Within r²SCAN+rVV10, the Ba-Ag-Ga compound Ba<sub>2</sub>AgGa in R3m is found to have a magnetization of 0.013 T and a spin polarization ratio at the Fermi level of 54 %.

C22H28MnN4O6 in P-1 was studied in r²SCAN+rVV10, where its magnetization equals 0.11 T.